crystal, symmetry, system, functional, substitutional energy [eV]
YRu2Ga2B, P4/mmm, "Co substituting for Ru, 1 in 8", HSE, 1.11